Computed values

Task: estimate the r2SCAN+rVV10 result for the reaction OH* + Hthd → thd* + H2O (Hthd = 2,2,6,6-tetramethyl-3,5-heptanedione (enol)) on amorphous HfO2 with 6.7×10¹⁴ OH/cm² (slab cell with a surface area of 2.39 nm²) (remark: one patch of a glass that a learned potential made; other bonds change too).
Answer: length of the Hf-O bond created by the reaction, measured in the product 2.12 Å